{"formula": "Cs2CdHfS4", "sg": "Fddd", "xc": "HSE06 hybrid DFT", "calculated VBM–CBM gap [eV]": 3.73}
{"formula": "Ba2CuTeO6", "sg": "I4/mmm", "xc": "HSE06 hybrid DFT", "calculated VBM–CBM gap [eV]": 2.97}
{"formula": "Ca3Nb4O12F2", "sg": "C2/c", "xc": "HSE06 hybrid DFT", "calculated VBM–CBM gap [eV]": 5.31}
{"formula": "MoFeSn", "sg": "F-43m", "xc": "r2SCAN meta-GGA", "atomic volume [Å3/atom]": 16.6}
{"formula": "CuPt-ordered GaAs0.5P0.5", "sg": "R3m", "xc": "HSE06 hybrid DFT", "magnetic moment [μB/atom]": 0.00}
{"formula": "AgCd2AlTe4", "sg": "I-42m", "xc": "r2SCAN+rVV10", "heat of formation [eV per atom]": -0.46}
{"formula": "Cs2Cd2Te2S", "sg": "C2/m", "xc": "r2SCAN+rVV10", "bulk modulus [GPa]": 21}
{"formula": "(1 1 0) Li2Ag8Pb5Mg5S20 surface", "sg": "C2", "xc": "r2SCAN+rVV10", "remark": "may be polar", "surface energy [J/m²]": 0.54}
{"formula": "Y5Ta2N5", "sg": "I4/mmm", "xc": "r2SCAN meta-GGA", "modulus of rigidity (G) [GPa]": 106, "E [GPa]": 262}
{"formula": "ordered Hg0.5Cd0.5F2", "sg": "P4/mmm", "xc": "a fit to the RPA's screening (on r2SCAN's bands)", "inverse screening length μ [Å⁻¹]": 1.45}
{"formula": "Sn5O(AsO4)6", "sg": "R-3", "case": "neutral O vacancy, O-rich", "xc": "r2SCAN meta-GGA", "formation enthalpy [eV]": 1.82}
{"formula": "La3As2Se", "sg": "Immm", "xc": "DFT (PBEsol)", "magnetic moment [μB/atom]": 0.00}
{"formula": "AlMoO3", "sg": "P21/m", "xc": "r2SCAN+U", "bulk modulus [GPa]": 126}
{"formula": "Zr2Si", "sg": "I4/mcm", "case": "(332) surface", "xc": "r2SCAN meta-GGA", "work function φ [eV]": 3.91}
{"formula": "Fe6CoGe", "sg": "R-3m", "xc": "r2SCAN meta-GGA", "modulus of rigidity (G) [GPa]": 70, "E [GPa]": 185}
{"formula": "FeNiGa6", "sg": "Pmn21", "case": "(111) surface", "xc": "r2SCAN meta-GGA", "r²SCAN adsorption energy E_ads of molecularly adsorbed H2 [eV]": -0.82}
{"formula": "CsLi2Ba2Pt2", "sg": "I4/mmm", "xc": "r2SCAN+rVV10", "modulus of rigidity (G) [GPa]": 8, "E [GPa]": 20}
{"formula": "Cs2SrTaO4F", "sg": "Cmcm", "xc": "DD-RSH-CAM with spin-orbit coupling", "calculated VBM–CBM gap [eV]": 7.93}
{"formula": "Ni3Ga2Ge", "sg": "P6/mmm", "xc": "r2SCAN meta-GGA", "magnetic moment [μB/atom]": 0.00}
{"formula": "Cu(HSO4)2", "sg": "P21/c", "xc": "DFT (PBEsol)", "calculated density [g/cm³]": 2.93, "energy relative to the most stable decomposition products [meV/atom]": 18}
{"formula": "KInO2", "sg": "R-3m", "xc": "DD-r2SCANH with spin-orbit coupling", "calculated VBM–CBM gap [eV]": 5.12}
{"formula": "Nb5As2Se2", "sg": "C2/m", "xc": "r2SCAN meta-GGA", "calculated density [g/cm³]": 7.53, "energy relative to the most stable decomposition products [meV/atom]": 28, "E_coh per atom [eV per atom]": 5.54, "DOS at the Fermi level [per eV per atom]": 0.48}
{"formula": "(1 0 0) ordered Mg0.5Cd0.5Te surface", "sg": "I-42d", "xc": "r2SCAN+rVV10", "surface energy [J/m²]": 0.51}
{"formula": "Sb2O(SO4)(TeO3)", "sg": "P-1", "case": "(0 0 1) facet", "xc": "r2SCAN meta-GGA", "surface energy [J/m²]": 0.27}